1. a-InGaZnO₄ at a low density of 5.24 g/cm³, O atom (bonded to 1 In and 2 Zn; 2.97 Å from the defect) at an O vacancy holding one H (charge -1; as H on metal; the missing O was bonded to 2 Ga and 1 Zn; nearest metals Ga at 1.8 Å, Zn at 2.0 Å, Ga at 2.8 Å, Zn at 3.1 Å and Zn at 3.6 Å): r²SCAN (remark: not checked against measurements; a learned potential made the glass; it may ionize in a larger cell; metals trap two of the electrons, and in HSE06 such forms are almost never as stable as charge +1; without the cell's charged background, about 0.2 eV higher per unit of positive charge; with the core hole its sign may differ) ΔE_B(O 1s, initial state) with respect to the pristine-film O average -0.02 eV, initial-state chemical shift of the O 1s XPS binding energy from the same atom's defect-free value 0.01 eV